ZrSnS3Te (P2), 2 + 2 superlattice
functional: PBEsol
mean electron effective mass: 0.47 m_e

KLaHfTiO6 (Pmm2), 2 + 2 superlattice
functional: optB88-vdW
mean electron effective mass: 1.13 m_e

ZrCl4 (P2/c)
functional: LDA
mean electron effective mass: 2.25 m_e

Li2AgAuPd2O4 (Pmm2), 1 + 1 superlattice
functional: PBE
remark: doubtful
mean electron effective mass: 0.75 m_e

Zr2SSe3 (P3m1)
functional: GLLB-SC
mean electron effective mass: 0.50 m_e

InAlGaN3 (Pmm2), 2 + 2 superlattice
functional: PBE
mean electron effective mass: 0.15 m_e

Hf2SnSiO8 (Pc), 2 + 2 superlattice
functional: PW91
mean electron effective mass: 0.46 m_e

WMoSe2S2 (P-6m2), 2 + 2 superlattice
functional: r2SCAN+rVV10
mean electron effective mass: 0.41 m_e